Within DFT-r2SCAN, cubic FeSi (Pm-3m) is found to have an atomic volume of 10.1 Å^3/atom. tetragonal CaLa2GeN (P4/mmm) was studied in TM, where its formation enthalpy equals -0.96 eV per atom. trigonal Ga7AlS8 (P3m1) (-1% uniaxial strain along [11-20]) was studied in DFT (LDA), where its computed minimum direct band gap equals 1.659 eV. Within DFT-r2SCAN, ScSn2 (Cmcm) (remark: without LO-TO splitting) is found to have a top zone-centre optical mode of 218 1/cm. hexagonal BaZnOTe (P6_3mc) was studied in SCAN, where its formation enthalpy equals -1.83 eV per atom. orthorhombic CuGeNO (Pmc2_1) was studied in MACE-MPA-0 (machine-learned potential), where its bulk elastic modulus equals 54 GPa. Within DFT-HSE06, tetragonal W2IrRu (I4/mmm) is found to have a density of states N(E) averaged over approximately E_F ± 0.2 eV of 0.560 states/eV per atom, an average v_F of 7.451 10⁵ m/s, a G_VRH of 180.9 GPa, an aggregate Young's modulus Y (VRH) of 464.4 GPa, an elastic tensor component C11 of 495.9 GPa and an elastic tensor component C12 of 321.7 GPa. monoclinic Sb2SO6 (C2/c) (-1.5% biaxial strain in the (010) plane) was studied in DFT-r2SCAN (remark: without LO-TO splitting), where its top zone-centre optical mode equals 1177 1/cm. tetragonal CsMg4PAs2 (P4/mmm) was studied in DFT-r2SCAN, where its lowest zone-center optical phonon frequency (negative if imaginary) equals 41.72 1/cm, its mean high-frequency relative permittivity equals 6.223 and its n_∞ (orientational average) equals 2.494. orthorhombic Ba2GaSi3 (Pmm2) was studied in DFT-PBEsol, where its density of states N(E) averaged over approximately E_F ± 0.2 eV equals 0.444 states/eV per atom, its unscreened plasma energy averaged over polarisation directions equals 3.614 eV and its directionally averaged resistivity–mean free path product equals 20.59 10⁻¹⁶ Ω m². Within DFT-r2SCAN, orthorhombic SnGeSi4 (Imm2) is found to have a computed minimum direct band gap of 0.483 eV. In experiments on unstrained SnO2 (rutile, P42/mnm), the band gap is 3.7 eV (0 K). cassiterite (SnO2) (-1% biaxial strain in the (110) plane) was studied in RS-DDH, where its computed band gap E_g equals 3.49 eV.